{"formula": "VScB4", "sg": "P6/mmm", "xc": "r2SCAN", "phonon-limited resistivity at 300 K along the most conductive direction (r2SCAN) [μΩ·cm]": 8.95}